Calculations on PtZn<sub>2</sub>Au [P4/mmm, #123] with WC (remark: doubtful: it includes the strain energy of another functional's geometry) yield an enthalpy of mixing ΔH<sub>mix</sub> from the P4/mmm end members PtAu<sub>3</sub> and PtZn<sub>3</sub> of -247.8 meV per atom.